DFT results

AlGe2Si2As in P3m1 was studied in DFT (r2SCAN), where its mean atomic volume equals 21.9 A^3/atom.
GeK2Se2 in No. 11 was studied in r2SCAN+rVV10, where its computed bandgap energy equals 0.00 eV.
Within DFT (r2SCAN), HfSnS3 in R-3 is found to have a bulk modulus of 24 GPa.
Within r2SCAN+rVV10, Al2GaLiN4Sr in No. 84 is found to have a mean atomic volume of 11.6 A^3/atom.
ordered CdSe0.25S0.75 in No. 215 (wavelength: 405, thickness: 500, diameter: 20, bias: 1.2, gap: HSE06, bands: semilocal, shift: 0.51) was studied in HSE06, with r2SCAN's spin-orbit correction and a shift set by hand (remark: with an input set by hand), where its computed photodiode Eg equals 2.41 eV.
Within Boltzmann equation in r2SCAN+rVV10, FeHO2 in No. 160 (temperature: 300) is found to have an average frequency-normalised phonon broadening at room temperature from r2SCAN including dispersion interactions of 2.6 % and a wave-like tunneling fraction of the lattice thermal conductivity at room temperature from the Boltzmann transport equation with r2SCAN of 1.34 %.
O3Pu in No. 15 was studied in DFT (r2SCAN), where its computed Eg^dir equals 0.77 eV.
Within Boltzmann equation in PET-MAD, on a structure that the potential relaxed and DFT didn't, BaGa2Mg2N4 in No. 84 (temperature: 300) is found to have an average lattice thermal conductivity at room temperature from the Boltzmann transport equation with a machine-learned potential of 6.94 W/m-K, a mean lattice contribution to the thermal conductivity at room temperature with all elements monoisotopic (Boltzmann equation, machine-learnt potential) of 7.07 W/m-K, a MLIP-predicted mean relative line width of the phonon modes at room temperature from the Peierls-Boltzmann equation of 1.30 %, a fractional contribution of the wave-like channel to κph at room temperature from the BTE using a machine-learning potential (MLP) of 4.00 %, a relative contribution of four-phonon processes to the scattering of heat-carrying modes at room temperature, from the Boltzmann transport equation with a machine-learned potential of 7.0 % and a phonon mean free path at which the normalized cumulative κL reaches 0.5 (BTE with an MLFF, T = 300 K) of 41.8 nm.
Within DFT-PBEsol, NiS in No. 198 is found to have a modulus of rigidity of 32 GPa and a Young's modulus of elasticity of 86 GPa.
Within phonons alone in r2SCAN, at 300 K, Hf3Ir2Os4Sc3 in No. 164 is found to have an electron MFP at room temperature from r²SCAN of 87.2 nm.
YAlF6 in Fm-3m was studied in PBE0, where its magnetic moment equals 0.00 μB per atom.
Within HSE06+D3, Ag2NbSe4Tl in No. 121 is found to have a mean atomic volume of 27.4 A^3/atom.
Within hybrid DFT (HSE06), orthorhombic O2W is found to have a magnetic moment of 0.00 μB per atom.
Within Boltzmann equation in PET-MAD, on a structure that the potential relaxed and DFT didn't, CSi in No. 216 (temperature: 300, grain: 20) is found to have a κl,avg (grain size 20 nm, 300 K, MLIP-BTE) of 36.16 W/m-K.
BiKSr in No. 62 was studied in DFT (r2SCAN), where its modulus of rigidity equals 10 GPa and its Young's modulus of elasticity equals 26 GPa.
Within r2SCAN+rVV10, SeSn3Te2 in No. 62 is found to have a mean atomic volume of 30.6 A^3/atom.